Simulation summary

| formula | space group | functional | adsorption energy of H by r2SCAN [eV] | adsorption energy of S by r2SCAN [eV] | adsorption energy of H less that of S by r2SCAN [eV] |
|---|---|---|---|---|---|
| BaRh$_2$B$_2$ (001) surface | I4/mmm | r²SCAN | -0.90 | -2.199 | 1.30 |